Computed values

With DD-r2SCAN, we obtain for the (Ba_Hf + Va_O) complex in monoclinic HfO2 (3-coordinate O site, mean O–Hf bond length 2.08 Å, spin-only moments 0 μB (charge 0) and 1 μB (charge -1)) (remark: such values missed their lab check) a relaxation energy (charge 0, from the geometry of charge -1) of 1.36 eV, a Huang Rhys factor (charge 0, from the geometry of charge -1) of 52, an effective phonon energy (charge 0, along the 0/-1 configuration coordinate) of 22 meV, a relaxation energy (charge -1, from the geometry of charge 0) of 1.41 eV, a Huang Rhys factor (charge -1, from the geometry of charge 0) of 48 and an effective phonon energy (charge -1, along the 0/-1 configuration coordinate) of 25 meV.
Calculations on the (B_Si + Se_Si) complex in diamond cubic Si (spin state with total moment 0 μB for defect charge +1 and 1 μB for defect charge 0) with DD-r2SCAN (remark: such values missed their lab check) yield a relaxation energy (charge +1, from the geometry of charge 0) of 0.03 eV, a Huang Rhys factor (charge +1, from the geometry of charge 0) of 0.87, an effective phonon energy (charge +1, along the +1/0 configuration coordinate) of 35 meV, a relaxation energy (charge 0, from the geometry of charge +1) of 0.03 eV, a Huang Rhys factor (charge 0, from the geometry of charge +1) of 0.84 and an effective phonon energy (charge 0, along the +1/0 configuration coordinate) of 34 meV.